DFT results

HSE06 on r²SCAN geometries gives an O atom (bonded to 1 In and 2 Ga at 1.85 to 2.16 Å) in amorphous multicomponent oxide with In, Ga and Zn cations in a mole ratio of 1:4:1 (undefected host, quenched structure no. 8) (remark: such values missed their lab check; a learned potential made the glass) a ¹⁷O quadrupolar coupling constant C_Q of 5.63 MHz.